Simulation summary

At the r²SCAN+rVV10 level, a bilayer of GaSe-type Ga2SSe (Se-Ga-Ga-S from the bottom) on HfS2 in AbC BccB stacking (stacking sequence read from the bottom up, capital letters denote anions, lattice-matched by strain) (remark: not checked against measurements) shows an energy relative to AbC AbbA stacking of 8.52 meV per unit cell, a perpendicular distance between facing atomic planes of neighbouring layers of 3.241 Å, an electrostatic potential step Δφ across the slab (vacuum above minus below) of -189.6 mV, an ω_shear (rigid layers) of 12.1 1/cm, an ω_LBM (rigid layers) of 28.5 1/cm and a sheet density of electrons donated by the lower layer to the upper layer of -0.86 ×10¹² cm⁻².
According to HSE06-D3(BJ) on r²SCAN+rVV10 geometries, a bilayer of GaSe-type GaInS2 (S-Ga-In-S from the bottom) on SnS2 in AbC BccB stacking (stacking sequence read from the bottom up, capital letters denote anions, lattice-matched by strain) (remark: not checked against measurements; sensitive to the layer spacing, which this method didn't relax) has an energy relative to AbC AbbA stacking of 2.19 meV per unit cell.
According to DFT-LDA, a parallel bilayer of GaSe-type AlSe on SnS2 in AbC CaaC stacking (stacking sequence read from the bottom up, capital letters denote anions, lattice-matched by strain) (remark: not checked against measurements) has an energy relative to AbC AbbA stacking of 65.64 meV per unit cell, a perpendicular distance between facing atomic planes of neighbouring layers of 3.728 Å and an electrostatic potential step Δφ across the slab (vacuum above minus below) of 23.7 mV.
At the optB86b-vdW level, a bilayer of GaSe-type Ga2SSe (Se-Ga-Ga-S from the bottom) on SnS2 midway between AbC AbbA and AbC BccB stacking (stacking sequence read from the bottom up, capital letters denote anions, lattice-matched by strain) (remark: not checked against measurements; sensitive to the choice of valence shells) shows an energy relative to AbC AbbA stacking of 16.95 meV per unit cell and a perpendicular distance between facing atomic planes of neighbouring layers of 3.218 Å.
According to HSE06-D3(BJ) on r²SCAN+rVV10 geometries, a parallel bilayer of GaSe-type AlSe on ZrS₂ in AbC BccB stacking (stacking sequence read from the bottom up, capital letters denote anions, lattice-matched by strain) (remark: not checked against measurements; sensitive to the layer spacing, which this method didn't relax) has an energy relative to AbC AbbA stacking of 20.26 meV per unit cell.
At the optB86b-vdW level, a bilayer of GaSe-type GaInS2 (S-Ga-In-S from the bottom) on SnSe2 in AbC CaaC stacking (stacking sequence read from the bottom up, capital letters denote anions, lattice-matched by strain) (remark: not checked against measurements; sensitive to the choice of valence shells) shows an energy relative to AbC AbbA stacking of 82.21 meV per unit cell and a perpendicular distance between facing atomic planes of neighbouring layers of 3.738 Å.
At the DFT-LDA level, a bilayer of GaSe-type Ga2SeTe (Se-Ga-Ga-Te from the bottom) on ZrSe2 in AbC CaaC stacking (sites lettered from the bottom, anions in capitals, strained to a common lattice) (remark: not checked against measurements; rough, as the gap is nearly or fully closed) shows an energy relative to AbC AbbA stacking of 86.10 meV per unit cell, a perpendicular distance between facing atomic planes of neighbouring layers of 3.617 Å and an electrostatic potential step Δφ across the slab (vacuum above minus below) of 529.6 mV.